r²SCAN+rVV10 gives polar orthorhombic (Pca21) HfO2 with S on 1.56% of the anion sites (stress-free, Hf32O63S cell) a mean Bader charge of Hf of 2.72 e, a mean Bader charge of O of -1.36 e and a mean Bader charge of S of -1.15 e.